Calculated properties

compound & space group & case & theory & work function [eV] \\
\hline
Fe$_{8}$Pt & I4/mmm & (100) surface, 4.3 Å film & vdW-DF2 & 4.4 \\
BaAgZn$_{2}$ & R3m & (11$\bar{2}$0) surface, 6.7 Å film & HSE & 2.4 \\
LaAu$_{2}$ZnAl & I$\bar{4}$m2 & (100) surface, 4.2 Å film & r²SCAN & 3.9 \\
La$_{3}$Bi$_{7}$ & - & slab cut parallel to the (010) plane, about 13 Å thick, with Sb for the outermost Bi & GGA-PBEsol & 3.5 \\
SrCa$_{2}$Zn$_{2}$Si$_{2}$ & R$\bar{3}$m & (11$\bar{2}$0) surface, 8.3 Å film & HSE12s & 3.1 \\
TiPd$_{4}$ & I4/m & (001) surface, 7.7 Å film & mBEEF & 4.7 \\
HfNb$_{4}$N$_{5}$ & I4/m & (100) surface, 7.0 Å film & HSE & 3.1 \\
Hf$_{2}$NiAg$_{3}$ & P4mm & (110) surface, 4.8 Å film & AM05 & 4.0 \\
Sc$_{3}$Ir$_{2}$Cu & Cmmm & (100) surface, 9.1 Å film & r²SCAN & 3.7 \\
RuCo$_{3}$ & P$\bar{3}$m1 & (10$\bar{1}$0) surface, 6.7 Å film & HSEsol & 4.7 \\
Nb$_{4}$SiBi$_{2}$ & I4/mcm & (101) surface, 11.1 Å film & r²SCAN & 3.9 \\
TaMo7 & R-3m & (10-10) surface, 3.9 Å film & r²SCAN & 4.1 \\